Relaxed structures from a DFT study of one NO molecule on free-standing graphene with a six-atom hole (one ring)

They can include metastable forms, forms that only their symmetry keeps from distorting, and reference structures, such as a clean host or a free molecule. Many lattices were held, and may come from another functional. Learned potentials proposed many of the starting structures, and made any amorphous part.

A sheet (66 C, 1 N and 1 O atoms), relaxed in r2SCAN+rVV10:
68
Lattice="14.7365 0 0 -7.3683 12.7622 0 0 0 14" pbc="T T F"
C 6.018 0.729 6.999
C 8.477 0.707 6.999
C 10.885 0.675 7
C 3.485 0.769 6.999
C 12.234 1.1 7
C 7.262 1.426 6.999
C 9.716 1.402 6.999
O 0.896 1.456 7
C 4.777 1.454 6.999
C 2.316 1.625 6.999
C 12.403 2.57 7
C 0.287 2.767 7
C 7.351 2.847 6.999
C 9.829 2.802 7
C 4.909 2.879 6.999
C 2.541 2.988 6.999
C -1.075 3.304 7
C 11.142 3.385 7
C 8.605 3.53 7
C 6.148 3.573 7
C 1.332 3.668 6.999
C 3.75 3.653 6.999
C -1.137 4.807 7
C 11.129 4.83 7
C 8.623 4.944 7
C 6.164 5.002 7
C 1.29 5.056 7
C 3.74 5.068 7
C -2.382 5.539 7
C 0.026 5.649 7
C 9.887 5.585 7
C 7.395 5.683 7
C 2.513 5.772 7
C 4.958 5.76 7
C -2.413 6.993 7
C 9.874 7.011 7
C 0.008 7.079 7
C 7.39 7.11 7
C 2.499 7.185 7
C 4.952 7.186 7
C -3.642 7.715 7
C 8.639 7.746 7
C -1.225 7.766 7
C 1.226 7.818 7
C 3.728 7.916 7
C 6.177 7.881 7
C -3.663 9.152 7
C -1.251 9.201 6.999
C 1.202 9.23 7
C 8.631 9.164 7
C 6.177 9.342 7
C 3.723 9.353 7
C -4.886 9.865 7
C -2.486 9.917 6.999
C -0.047 9.925 6.999
C 2.418 9.949 7
C 7.444 9.865 7
C 4.957 10.133 7
C -4.898 11.245 6.999
C -0.102 11.349 6.999
C 2.332 11.347 6.999
C -2.547 11.351 6.999
C 4.844 11.604 7
C -3.814 12.075 6.999
C -1.332 12.064 6.999
C 1.107 12.058 6.999
C 3.505 12.059 7
N 5.689 12.719 7.001

A sheet (66 C, 1 N and 1 O atoms, net moment 1 μB), relaxed in r2SCAN+rVV10:
68
Lattice="14.7365 0 0 -7.3683 12.7622 0 0 0 14" pbc="T T F"
C 3.675 0.716 7.016
C 6.133 0.71 7.015
C 8.574 0.707 7.01
C 11.007 0.702 7
N 13.429 0.727 6.984
C 4.91 1.427 7.016
C 7.355 1.419 7.013
C 9.803 1.417 7.006
C 12.265 1.365 6.995
C 2.528 1.471 7.015
C 2.462 2.844 7.013
C 4.913 2.843 7.014
C 7.363 2.84 7.012
C 9.817 2.833 7.007
C 12.283 2.809 7.001
C 0.012 2.919 7.005
C -1.223 3.528 7.004
C 8.594 3.545 7.01
C 11.062 3.521 7.005
C 1.227 3.558 7.01
C 3.694 3.558 7.014
C 6.143 3.552 7.013
C 11.059 4.948 7.009
C -1.227 4.96 7.008
C 1.232 4.981 7.011
C 3.689 4.979 7.012
C 6.143 4.969 7.012
C 8.594 4.962 7.011
C -2.456 5.663 7.01
C -0.002 5.672 7.011
C 2.462 5.689 7.012
C 4.915 5.686 7.012
C 7.37 5.672 7.011
C 9.832 5.659 7.01
C -2.455 7.082 7.012
C -0.002 7.092 7.012
C 2.461 7.105 7.011
C 4.913 7.105 7.01
C 7.368 7.095 7.011
C 9.832 7.074 7.012
C -3.679 7.786 7.013
C -1.228 7.796 7.013
C 1.222 7.803 7.012
C 3.687 7.819 7.01
C 6.143 7.811 7.009
C 8.602 7.783 7.011
C -3.675 9.207 7.014
C -1.229 9.211 7.015
C 1.217 9.215 7.012
C 3.683 9.243 7.007
C 6.149 9.245 7.006
C 8.602 9.203 7.011
C 7.385 9.838 7.008
C -4.905 9.921 7.014
C -2.458 9.922 7.015
C -0.008 9.922 7.014
C 2.443 9.928 7.009
C 4.908 9.969 7.003
C -4.843 11.295 7.015
C -2.461 11.338 7.016
C -0.018 11.343 7.014
C 2.422 11.337 7.007
C 4.849 11.373 6.996
C -3.695 12.049 7.016
C -1.238 12.054 7.015
C 1.202 12.054 7.011
C 3.634 12.055 7.001
O 6.02 12.075 6.984
